Relaxed structures from a DFT study of the N vacancy at the threading edge (a-type) dislocation in GaN (P63mc)

They can include metastable forms and reference structures, such as a clean host or a free molecule. Learned potentials proposed many of the starting structures, and made any amorphous part.

The defect in the dipole's cell (Ga340N339, net moment 1 μB), relaxed in r2SCAN:
679
Lattice="27.1075 0 -0.0001 1.6682 27.6389 -0.0003 0 0 10.3674" pbc="T T T"
Ga 19.424 0.18 0.003
Ga 22.774 0.167 0.006
Ga 26.176 0.319 0.007
Ga 16.021 0.369 0.002
Ga 2.483 0.517 0.005
Ga 12.627 0.565 0.001
Ga 5.885 0.688 0.003
Ga 9.246 0.712 0.001
Ga 21.117 2.89 0
Ga 24.432 2.926 0.001
Ga 0.693 3.066 0.002
Ga 4.111 3.267 0.001
Ga 7.574 3.465 0
Ga 24.183 19.576 0.037
Ga 2.962 20.029 0.004
Ga 15.444 20 0
Ga 6.076 20.142 0.002
Ga 12.345 20.12 0
Ga 9.214 20.171 0
Ga 28.195 22.661 0.005
Ga 4.351 22.823 0.002
Ga 7.599 22.904 0
Ga 10.832 22.902 0
Ga 22.745 25.002 0.016
Ga 19.259 25.248 0.005
Ga 26.227 25.189 0.017
Ga 2.54 25.415 0.006
Ga 15.87 25.446 0.001
Ga 5.906 25.574 0.002
Ga 9.226 25.637 0.001
Ga 12.533 25.591 0
Ga 24.957 22.361 0.111
N 21.168 8.39 1.946
N 24.302 8.4 1.945
N 18.048 8.471 1.946
N 27.417 8.506 1.945
N 14.964 8.623 1.944
N 3.354 8.719 1.939
N 11.956 8.839 1.93
N 6.19 9.125 1.896
N 9.141 9.216 1.883
N 19.67 11.227 1.938
N 22.725 11.166 1.935
N 25.782 11.236 1.934
N 1.681 11.44 1.935
N 16.645 11.383 1.939
N 13.654 11.584 1.935
N 4.614 11.757 1.924
N 7.653 11.925 1.917
N 10.717 11.851 1.919
N 21.224 13.975 1.927
N 24.244 13.951 1.919
N 18.228 14.143 1.935
N 27.233 14.161 1.929
N 15.242 14.346 1.937
N 3.087 14.445 1.932
N 6.121 14.623 1.93
N 12.259 14.553 1.933
N 9.204 14.656 1.931
N 22.762 16.692 1.908
N 25.701 16.843 1.914
N 19.804 16.876 1.922
N 16.827 17.106 1.937
N 1.542 17.154 1.931
N 4.577 17.337 1.937
N 13.816 17.285 1.939
N 7.662 17.415 1.939
N 10.756 17.396 1.939
N 21.531 19.557 1.904
N 18.529 19.837 1.938
N 26.917 19.829 1.936
N 2.922 20.028 1.946
N 15.456 20.01 1.944
N 6.063 20.142 1.947
N 12.349 20.125 1.946
N 9.212 20.173 1.947
N 20.529 22.473 1.941
N 17.28 22.668 1.95
N 22.769 0.142 1.975
N 19.423 0.154 1.973
N 16.021 0.337 1.966
N 26.175 0.292 1.97
N 2.481 0.482 1.968
N 12.627 0.534 1.966
N 5.883 0.665 1.971
N 9.244 0.691 1.971
N 17.804 2.937 1.964
N 21.115 2.873 1.964
N 24.429 2.902 1.966
N 0.693 3.037 1.965
N 14.438 3.1 1.963
N 4.11 3.233 1.969
N 11.029 3.302 1.967
N 7.572 3.454 1.981
N 19.513 5.638 1.957
N 22.762 5.614 1.957
N 16.251 5.739 1.958
N 26.032 5.67 1.959
N 2.249 5.818 1.963
N 12.934 5.913 1.96
N 5.662 6.085 1.975
N 9.517 6.193 1.97
N 24.899 22.389 1.988
N 28.183 22.632 1.96
N 4.348 22.805 1.956
N 14.056 22.812 1.953
N 7.597 22.892 1.955
N 10.831 22.893 1.954
N 22.735 24.978 1.992
N 19.254 25.217 1.971
N 26.229 25.178 1.978
N 2.539 25.381 1.967
N 15.867 25.42 1.962
N 5.904 25.549 1.964
N 9.224 25.618 1.963
N 12.532 25.571 1.962
Ga 23.007 18.505 2.511
Ga 25.483 18.692 2.51
Ga 19.449 2.014 2.593
Ga 22.773 2 2.595
Ga 26.142 2.131 2.595
Ga 16.084 2.177 2.593
Ga 2.438 2.318 2.598
Ga 12.692 2.375 2.595
Ga 5.871 2.519 2.6
Ga 9.276 2.55 2.598
Ga 21.131 4.719 2.592
Ga 24.407 4.747 2.592
Ga 17.859 4.784 2.59
Ga 0.619 4.871 2.594
Ga 14.547 4.937 2.59
Ga 4.005 5.065 2.6
Ga 11.156 5.141 2.594
Ga 7.545 5.313 2.637
Ga 19.584 7.481 2.591
Ga 22.739 7.455 2.591
Ga 25.896 7.509 2.592
Ga 1.915 7.642 2.594
Ga 16.451 7.579 2.591
Ga 13.362 7.733 2.59
Ga 4.953 7.853 2.597
Ga 10.371 7.942 2.589
Ga 21.182 10.225 2.589
Ga 24.274 10.234 2.588
Ga 18.111 10.311 2.59
Ga 27.347 10.342 2.59
Ga 15.08 10.467 2.589
Ga 3.253 10.558 2.588
Ga 12.089 10.675 2.585
Ga 6.175 10.925 2.588
Ga 9.17 10.994 2.584
Ga 22.731 12.988 2.583
Ga 19.682 13.057 2.585
Ga 25.793 13.06 2.583
Ga 16.673 13.225 2.586
Ga 1.688 13.277 2.584
Ga 13.685 13.426 2.585
Ga 4.649 13.572 2.588
Ga 7.67 13.722 2.588
Ga 10.707 13.657 2.588
Ga 21.239 15.791 2.58
Ga 24.274 15.753 2.571
Ga 18.247 15.976 2.584
Ga 27.258 15.994 2.578
Ga 15.265 16.189 2.586
Ga 3.109 16.274 2.586
Ga 6.137 16.44 2.589
Ga 12.257 16.377 2.589
Ga 9.204 16.472 2.589
Ga 19.927 18.681 2.579
Ga 16.928 18.945 2.585
Ga 1.429 18.982 2.585
Ga 13.868 19.118 2.588
Ga 4.524 19.163 2.588
Ga 7.645 19.241 2.589
Ga 10.768 19.223 2.589
Ga 18.795 21.661 2.591
Ga 26.575 21.651 2.574
Ga 15.619 21.84 2.587
Ga 2.755 21.854 2.586
Ga 5.995 21.972 2.589
Ga 9.214 22.004 2.589
Ga 12.42 21.957 2.588
Ga 24.547 24.165 2.587
Ga 20.912 24.283 2.601
Ga 17.497 24.492 2.591
Ga 27.991 24.457 2.589
Ga 4.26 24.636 2.591
Ga 14.161 24.646 2.589
Ga 7.578 24.728 2.591
Ga 10.866 24.73 2.591
Ga 22.765 26.872 2.596
Ga 26.173 27.015 2.591
Ga 19.344 27.057 2.594
Ga 2.483 27.214 2.595
Ga 15.946 27.255 2.593
Ga 5.883 27.39 2.595
Ga 12.572 27.415 2.592
Ga 9.235 27.464 2.594
Ga 7.692 8.427 2.716
Ga 21.738 21.248 2.714
N 22.787 18.433 4.445
N 17.862 4.798 4.549
N 14.556 4.955 4.549
N 19.587 7.479 4.538
N 22.739 7.456 4.539
N 25.891 7.51 4.537
N 1.902 7.637 4.533
N 16.462 7.572 4.536
N 13.387 7.718 4.529
N 4.928 7.831 4.526
N 10.413 7.913 4.516
N 7.704 8.137 4.514
N 21.182 10.216 4.531
N 24.278 10.226 4.53
N 18.106 10.293 4.531
N 27.355 10.329 4.53
N 15.076 10.445 4.53
N 3.267 10.538 4.527
N 12.085 10.654 4.524
N 6.196 10.877 4.508
N 9.162 10.955 4.5
N 19.668 13.033 4.523
N 22.734 12.977 4.521
N 25.807 13.046 4.52
N 16.659 13.199 4.528
N 1.711 13.255 4.524
N 13.671 13.402 4.528
N 4.672 13.545 4.52
N 10.696 13.634 4.519
N 7.676 13.7 4.516
N 24.283 15.748 4.504
N 21.211 15.754 4.509
N 18.228 15.948 4.522
N 27.284 15.967 4.516
N 15.25 16.165 4.53
N 3.131 16.25 4.525
N 6.149 16.423 4.526
N 12.246 16.358 4.529
N 9.203 16.457 4.527
N 19.861 18.665 4.505
N 25.678 18.668 4.467
N 16.906 18.927 4.53
N 1.493 18.971 4.525
N 13.858 19.105 4.535
N 4.548 19.153 4.533
N 7.652 19.234 4.535
N 10.766 19.215 4.536
N 21.971 21.289 4.547
N 18.842 21.66 4.549
N 26.625 21.65 4.54
N 15.631 21.84 4.546
N 2.764 21.862 4.547
N 5.997 21.979 4.546
N 9.216 22.009 4.545
N 12.424 21.96 4.545
N 19.448 2.037 4.559
N 22.776 2.027 4.56
N 16.084 2.204 4.556
N 26.146 2.168 4.557
N 2.442 2.355 4.56
N 12.693 2.404 4.559
N 5.875 2.544 4.569
N 9.276 2.571 4.568
N 21.132 4.733 4.55
N 24.407 4.766 4.551
N 0.616 4.897 4.552
N 4.004 5.095 4.561
N 11.163 5.164 4.558
N 7.56 5.325 4.592
N 20.923 24.3 4.57
N 24.547 24.264 4.56
N 17.507 24.509 4.557
N 27.997 24.497 4.561
N 4.263 24.662 4.555
N 7.581 24.746 4.553
N 10.868 24.745 4.553
N 14.165 24.662 4.553
N 22.765 26.901 4.573
N 19.345 27.086 4.561
N 26.179 27.07 4.56
N 2.488 27.255 4.559
N 15.947 27.283 4.557
N 5.888 27.42 4.56
N 12.573 27.438 4.559
N 9.238 27.486 4.56
Ga 19.422 0.186 5.187
Ga 22.774 0.177 5.19
Ga 26.184 0.336 5.191
Ga 16.021 0.368 5.186
Ga 2.486 0.519 5.188
Ga 12.627 0.565 5.185
Ga 5.886 0.689 5.186
Ga 9.246 0.712 5.185
Ga 21.116 2.894 5.184
Ga 24.433 2.93 5.185
Ga 17.802 2.96 5.182
Ga 0.696 3.071 5.185
Ga 14.439 3.128 5.181
Ga 4.112 3.268 5.185
Ga 11.03 3.335 5.18
Ga 7.574 3.466 5.184
Ga 19.515 5.647 5.179
Ga 22.762 5.624 5.18
Ga 16.256 5.747 5.176
Ga 26.029 5.685 5.179
Ga 2.243 5.834 5.177
Ga 12.941 5.922 5.169
Ga 5.665 6.107 5.172
Ga 9.508 6.23 5.165
Ga 21.169 8.386 5.18
Ga 24.302 8.396 5.18
Ga 18.05 8.46 5.18
Ga 27.416 8.498 5.182
Ga 14.971 8.604 5.179
Ga 3.351 8.701 5.182
Ga 11.969 8.815 5.176
Ga 6.23 9.069 5.165
Ga 9.123 9.162 5.155
Ga 19.664 11.209 5.179
Ga 22.728 11.156 5.179
Ga 25.79 11.225 5.179
Ga 1.695 11.421 5.178
Ga 16.637 11.36 5.179
Ga 13.647 11.56 5.177
Ga 4.639 11.728 5.175
Ga 10.703 11.823 5.173
Ga 7.659 11.9 5.173
Ga 21.214 13.947 5.177
Ga 24.254 13.945 5.176
Ga 18.213 14.115 5.176
Ga 27.253 14.139 5.176
Ga 15.228 14.32 5.178
Ga 3.11 14.421 5.177
Ga 12.245 14.53 5.179
Ga 6.134 14.605 5.178
Ga 9.201 14.639 5.178
Ga 22.745 16.655 5.161
Ga 25.723 16.829 5.163
Ga 19.784 16.85 5.174
Ga 1.565 17.136 5.18
Ga 16.813 17.081 5.178
Ga 4.59 17.323 5.182
Ga 13.805 17.266 5.181
Ga 7.665 17.405 5.182
Ga 10.75 17.383 5.182
Ga 21.422 19.557 5.151
Ga 18.493 19.824 5.176
Ga 27.016 19.836 5.182
Ga 2.958 20.028 5.183
Ga 15.444 19.999 5.181
Ga 6.074 20.141 5.183
Ga 12.345 20.12 5.183
Ga 9.213 20.171 5.183
Ga 20.598 22.462 5.179
Ga 17.3 22.672 5.179
Ga 28.207 22.668 5.197
Ga 4.351 22.824 5.186
Ga 14.062 22.82 5.182
Ga 7.599 22.904 5.184
Ga 10.833 22.902 5.183
Ga 22.743 25.024 5.205
Ga 19.261 25.247 5.19
Ga 26.254 25.25 5.208
Ga 2.545 25.421 5.19
Ga 15.871 25.445 5.185
Ga 5.907 25.574 5.186
Ga 9.226 25.637 5.185
Ga 12.533 25.59 5.184
Ga 25.101 22.584 5.306
Ga 24.162 19.299 5.353
N 12.627 0.534 7.149
N 17.804 2.937 7.148
N 21.115 2.874 7.148
N 24.43 2.905 7.149
N 0.696 3.041 7.149
N 14.439 3.099 7.147
N 19.513 5.638 7.14
N 22.762 5.614 7.141
N 16.251 5.738 7.142
N 26.032 5.672 7.143
N 2.249 5.82 7.147
N 12.934 5.912 7.144
N 21.169 8.391 7.13
N 24.302 8.401 7.129
N 18.047 8.469 7.13
N 27.417 8.508 7.128
N 14.963 8.621 7.127
N 3.354 8.72 7.123
N 11.956 8.838 7.114
N 6.19 9.124 7.079
N 9.14 9.215 7.066
N 19.668 11.223 7.121
N 22.726 11.169 7.119
N 25.781 11.24 7.118
N 1.681 11.441 7.119
N 16.643 11.379 7.123
N 13.652 11.583 7.119
N 4.615 11.755 7.107
N 7.653 11.924 7.1
N 10.716 11.85 7.103
N 21.217 13.964 7.109
N 24.244 13.965 7.105
N 18.221 14.133 7.117
N 27.234 14.163 7.112
N 15.239 14.344 7.121
N 3.089 14.442 7.115
N 6.122 14.621 7.114
N 12.258 14.552 7.116
N 9.204 14.655 7.114
N 22.74 16.681 7.085
N 19.78 16.859 7.108
N 25.705 16.871 7.095
N 16.815 17.104 7.121
N 1.553 17.154 7.117
N 4.583 17.336 7.121
N 13.81 17.285 7.122
N 7.664 17.415 7.122
N 10.754 17.396 7.123
N 21.369 19.521 7.071
N 24.139 19.586 7.144
N 18.464 19.842 7.119
N 27.04 19.853 7.111
N 2.972 20.038 7.124
N 15.431 20.014 7.125
N 6.08 20.145 7.128
N 12.342 20.127 7.128
N 9.215 20.174 7.129
N 20.545 22.462 7.13
N 24.987 22.469 7.127
N 28.207 22.646 7.143
N 17.282 22.669 7.134
N 4.358 22.811 7.139
N 14.055 22.814 7.137
N 7.602 22.895 7.139
N 10.832 22.894 7.138
N 15.868 25.42 7.146
N 5.907 25.553 7.147
N 9.225 25.62 7.147
N 12.532 25.572 7.146
N 22.771 0.147 7.159
N 19.424 0.155 7.157
N 16.022 0.335 7.15
N 26.181 0.302 7.155
N 2.483 0.486 7.152
N 5.885 0.667 7.155
N 9.245 0.692 7.154
N 4.111 3.235 7.153
N 11.03 3.302 7.151
N 7.573 3.455 7.165
N 5.663 6.086 7.158
N 9.517 6.193 7.153
N 22.742 24.981 7.178
N 19.258 25.213 7.155
N 26.243 25.208 7.169
N 2.545 25.389 7.15
Ga 19.449 2.015 7.777
Ga 22.773 2.003 7.779
Ga 26.144 2.137 7.781
Ga 16.084 2.176 7.777
Ga 2.44 2.321 7.782
Ga 12.692 2.375 7.779
Ga 5.872 2.52 7.784
Ga 9.276 2.551 7.782
Ga 21.131 4.72 7.776
Ga 24.407 4.749 7.776
Ga 17.859 4.784 7.774
Ga 0.62 4.874 7.778
Ga 14.547 4.937 7.773
Ga 4.005 5.066 7.784
Ga 11.156 5.141 7.777
Ga 7.545 5.313 7.821
Ga 19.584 7.481 7.775
Ga 22.739 7.456 7.775
Ga 25.896 7.51 7.776
Ga 1.915 7.644 7.778
Ga 16.45 7.578 7.774
Ga 13.362 7.732 7.774
Ga 4.953 7.853 7.78
Ga 10.371 7.942 7.772
Ga 21.183 10.226 7.773
Ga 24.274 10.236 7.772
Ga 18.109 10.308 7.774
Ga 27.346 10.345 7.773
Ga 15.078 10.464 7.772
Ga 3.253 10.558 7.772
Ga 12.088 10.674 7.768
Ga 6.175 10.924 7.772
Ga 9.17 10.993 7.768
Ga 19.676 13.05 7.771
Ga 22.732 12.992 7.767
Ga 25.791 13.066 7.767
Ga 16.668 13.219 7.77
Ga 1.688 13.278 7.768
Ga 13.682 13.424 7.769
Ga 4.651 13.57 7.772
Ga 7.671 13.721 7.772
Ga 10.706 13.656 7.771
Ga 21.221 15.773 7.764
Ga 24.272 15.777 7.753
Ga 18.229 15.962 7.768
Ga 27.258 15.994 7.761
Ga 15.256 16.185 7.77
Ga 3.116 16.269 7.771
Ga 6.141 16.438 7.774
Ga 12.253 16.376 7.773
Ga 9.204 16.471 7.773
Ga 22.792 18.462 7.778
Ga 19.828 18.668 7.77
Ga 25.664 18.705 7.774
Ga 16.889 18.944 7.771
Ga 1.502 18.988 7.771
Ga 13.854 19.118 7.773
Ga 4.552 19.163 7.774
Ga 7.654 19.241 7.774
Ga 10.766 19.223 7.773
Ga 26.601 21.648 7.759
Ga 18.799 21.655 7.77
Ga 15.619 21.84 7.769
Ga 2.77 21.859 7.771
Ga 6.001 21.973 7.773
Ga 9.216 22.005 7.773
Ga 12.42 21.958 7.771
Ga 24.56 24.18 7.802
Ga 20.918 24.271 7.786
Ga 17.499 24.491 7.774
Ga 27.998 24.465 7.775
Ga 4.264 24.64 7.775
Ga 14.161 24.647 7.773
Ga 7.58 24.73 7.775
Ga 10.866 24.731 7.774
Ga 22.767 26.873 7.782
Ga 26.179 27.03 7.786
Ga 19.346 27.054 7.778
Ga 2.485 27.22 7.78
Ga 15.946 27.255 7.777
Ga 5.884 27.392 7.778
Ga 12.573 27.416 7.776
Ga 9.236 27.465 7.777
Ga 7.692 8.426 7.9
Ga 21.767 21.189 7.85
N 19.449 2.033 9.743
N 22.777 2.02 9.745
N 16.085 2.204 9.739
N 26.142 2.158 9.743
N 2.441 2.353 9.745
N 12.693 2.404 9.742
N 21.133 4.731 9.734
N 17.863 4.797 9.733
N 24.407 4.763 9.735
N 0.615 4.894 9.736
N 14.556 4.955 9.733
N 4.004 5.094 9.745
N 11.163 5.164 9.741
N 19.587 7.478 9.722
N 22.739 7.455 9.722
N 25.891 7.509 9.721
N 1.901 7.635 9.717
N 16.462 7.572 9.72
N 13.387 7.718 9.713
N 4.928 7.83 9.709
N 10.414 7.913 9.699
N 7.704 8.137 9.698
N 21.182 10.215 9.715
N 24.278 10.225 9.714
N 18.107 10.294 9.716
N 27.355 10.327 9.713
N 15.076 10.445 9.715
N 3.267 10.537 9.711
N 12.085 10.654 9.707
N 6.196 10.877 9.691
N 9.162 10.955 9.683
N 19.671 13.036 9.709
N 22.733 12.975 9.704
N 25.808 13.044 9.703
N 16.659 13.199 9.712
N 1.711 13.253 9.708
N 13.671 13.402 9.712
N 4.672 13.543 9.704
N 10.696 13.634 9.703
N 7.676 13.7 9.7
N 24.282 15.744 9.682
N 21.224 15.762 9.694
N 18.23 15.947 9.708
N 27.281 15.963 9.697
N 3.132 16.247 9.709
N 15.251 16.164 9.714
N 6.149 16.422 9.71
N 12.246 16.358 9.713
N 9.203 16.457 9.711
N 22.814 18.446 9.698
N 25.696 18.639 9.701
N 19.862 18.665 9.704
N 16.904 18.927 9.719
N 1.508 18.965 9.716
N 13.858 19.105 9.721
N 4.553 19.153 9.72
N 7.654 19.234 9.72
N 10.766 19.215 9.721
N 21.925 21.286 9.694
N 26.649 21.638 9.723
N 18.829 21.659 9.73
N 15.627 21.84 9.729
N 2.769 21.861 9.733
N 5.999 21.979 9.73
N 9.216 22.009 9.729
N 12.423 21.96 9.729
N 17.504 24.509 9.741
N 27.997 24.491 9.745
N 4.263 24.662 9.74
N 7.581 24.746 9.737
N 10.868 24.745 9.736
N 14.164 24.663 9.737
N 19.345 27.086 9.744
N 2.486 27.252 9.744
N 15.947 27.283 9.741
N 5.887 27.419 9.744
N 12.572 27.438 9.742
N 9.238 27.486 9.743
N 5.875 2.544 9.753
N 9.276 2.572 9.752
N 7.56 5.325 9.776
N 24.531 24.173 9.775
N 20.917 24.298 9.754
N 22.767 26.888 9.757
N 26.17 27.038 9.754
Ga 9.508 6.231 10.349
Ga 6.23 9.068 10.349
Ga 9.123 9.162 10.339
Ga 21.428 19.564 10.341
Ga 20.581 22.46 10.346
Ga 17.803 2.959 10.366
Ga 14.44 3.128 10.365
Ga 11.03 3.336 10.364
Ga 19.516 5.646 10.363
Ga 22.762 5.623 10.364
Ga 16.256 5.746 10.36
Ga 26.029 5.683 10.363
Ga 2.242 5.832 10.36
Ga 12.941 5.922 10.353
Ga 5.665 6.106 10.356
Ga 21.169 8.385 10.364
Ga 24.301 8.396 10.364
Ga 18.05 8.46 10.364
Ga 27.415 8.497 10.365
Ga 14.971 8.604 10.363
Ga 3.35 8.7 10.366
Ga 11.969 8.815 10.36
Ga 19.665 11.21 10.363
Ga 22.727 11.156 10.362
Ga 25.79 11.223 10.362
Ga 1.695 11.419 10.362
Ga 16.637 11.36 10.363
Ga 13.647 11.56 10.361
Ga 4.64 11.727 10.359
Ga 10.703 11.823 10.357
Ga 7.659 11.9 10.357
Ga 24.254 13.944 10.354
Ga 21.219 13.953 10.361
Ga 18.214 14.115 10.362
Ga 27.253 14.139 10.359
Ga 15.229 14.32 10.362
Ga 3.11 14.419 10.361
Ga 12.245 14.53 10.363
Ga 6.134 14.605 10.362
Ga 9.202 14.639 10.362
Ga 22.763 16.666 10.361
Ga 19.79 16.847 10.357
Ga 25.712 16.826 10.355
Ga 1.562 17.129 10.36
Ga 16.815 17.08 10.362
Ga 4.589 17.321 10.365
Ga 13.805 17.265 10.365
Ga 7.665 17.405 10.366
Ga 10.75 17.383 10.366
Ga 18.493 19.827 10.362
Ga 27.026 19.829 10.365
Ga 17.294 22.673 10.36
Ga 14.06 22.82 10.365
